Calculated properties

formula, symmetry, system, theory, remark, result
hexagonal Al3AuGe2In3, No. 189, -, MACE-MPA-0 (machine-learned potential), -, formation enthalpy -0.02 eV atom⁻¹
orthorhombic ordered Cd0.75Hg0.25Te, No. 38, -, PBEsol, -, cell volume per atom 34.3 Å3/atom
tetragonal Al3AsN2, No. 119, -1.5% (001) biaxial strain, PET-OMAD-S (machine-learned potential), -, E_strained − E_unstrained 2.797 meV/atom; average in-plane stress (σ_xx + σ_yy)/2 (tensile > 0) -2.189 GPa
Lu2CN2O2, P-3m1, -, PBEsol+SOC, doubtful, m_h* (harmonic average over directions) 4.725 m0